At the r2SCAN+rVV10 level, Ba₂NbN₃ in No. 15 shows a magnetic moment of 0.00 μB/atom.
At the r²SCAN level, Na₃Au in No. 225 shows a magnetic moment of 0.00 μB/atom.
At the r²SCAN level, Ta2MoS6 in Cm shows a magnetic moment of 0.00 μB/atom.
According to r2SCAN+rVV10, LaTcOsGe2 in I-4m2 (remark: the magnetic order is undecided) has a magnetic moment of 0.06 μB/atom.
According to r²SCAN, CsBaBi6 in R-3m has a magnetic moment of 0.00 μB/atom.
At the r²SCAN level, Ta₈Nb in No. 139 shows a magnetic moment of 0.00 μB/atom.
According to r2SCAN+D4, VO(OH)₂ in No. 63 has a magnetic moment of 0.00 μB/atom.
At the r²SCAN level, NaTe in No. 194 shows a magnetic moment of 0.00 μB/atom.